| Crystal | Case | Theory | Remark | Gibbs energy of the product complex relative to the separated reactants (25 °C) [kJ/mol] |
|---|---|---|---|---|
| cleavage of the Y–O bond by HCl in water for the YCl2(H2O)-OY(OH)2(H2O) cluster model of Y2O3 | explicit solvation by 3 extra waters, 1 molar etchant in preassociated form, bond from metal to entering group formed first | ωB97M-V/SMD//B3LYP-D4 | this method missed its lab check; includes the metal's uptake of water; the metal may hold too few waters; forms with a further bridge, which can be much lower, were left out | -89.1 |
| the aqueous cleavage of the Si-N bond of Si(NHSiH3)2(OH)-NHSiH3 (a cluster model of silicon nitride) by HF with H3O⁺ | 3 further explicit waters, etchant at 1 mol/L, its parts already together, associative path | ωB97M-V/C-PCM//B3LYP-D4 | this method missed its lab check | -68.9 |
| the aqueous cleavage of the Hf-O bond of Hf(OH)3-OTi(OH)3 (a cluster model of doped or mixed HfO2) by HF | 3 further explicit waters, etchant at 1 mol/L, a path on which the metal first binds the new group | ωB97M-V/C-PCM//B3LYP-D4 | this method missed its lab check; includes the metal's uptake of water; the metal may hold too few waters; forms with a further bridge, which can be much lower, were left out | -87.7 |
| Si(OSiH3)2(SiH3)-SiH3 + HF2⁻ reaction in water (Si-Si cleavage, cluster model of Si under native SiO_x) | with 3 extra explicit water molecules and 1 M etchant, via an associative route | ωB97M-V/SMD//B3LYP-D4 | this method missed its lab check | -125.5 |
| aqueous-phase scission of the silicon–germanium bond in SiH2F-GeH3 (a molecular model for SiGe) by the HF2⁻ ion | with 3 extra explicit water molecules and 1 M etchant, via an associative route | PBE0-D3(BJ)/SMD//B3LYP-D4 | this method missed its lab check | -83.3 |
| breaking of the Si-O bond in a cluster model of SiO2, Si(OH)F2-OSi(OH)3, by HF with H3O⁺ participation in the aqueous phase | 3 additional explicit water molecules, 1 M preassociated etchant, associative pathway | ωB97M-V/SMD//B3LYP-D4 | this method missed its lab check | 24.8 |
| breaking of the Si-O bond in a cluster model of SiO2, Si(OSiH3)(OH)F-OSiH3, by HF with H3O⁺ participation in the aqueous phase | 3 additional explicit water molecules, 1 M preassociated etchant, associative pathway | r²SCAN-D4/SMD//B3LYP-D4 | this method missed its lab check | 24.6 |
| aqueous-phase scission of the germanium–silicon bond in Ge(OH)3-SiH3 (a molecular model for SiGe) by the HF2⁻ ion | with 3 extra explicit water molecules and 1 M etchant, via an associative route | ωB97M-V/SMD//B3LYP-D4 | this method missed its lab check | -3.4 |